[PBEsol] PtBi2 (platinum dibismuthide) in C2/m: avg. NN distance at the Pt site (8 neighbors) = 2.859 Å
[PBEsol] MnPt2Co3 in C2/m: avg. NN distance at the Pt site (8 neighbors) = 2.576 Å